First-principles data

a-InGaO (In:Ga = 3:1), O atom (neighbours In at 2.09 Å (which has 6 O), In at 2.12 Å (6 O), In at 2.18 Å (6 O), In at 2.31 Å (5 O)), non-defective cell, melt-quench realization 1, spectrum broadened by 1 eV, photon energies calibrated using the experimental ZnO peak; r2SCAN with a full core hole (remark: not checked against measurements; a learned potential made the glass); O K-edge XANES peak height (absolute cross section, peak 1 of 2) 1.28 Mb; O K-edge absorption cross section at the 2nd of 2 peaks 0.90 Mb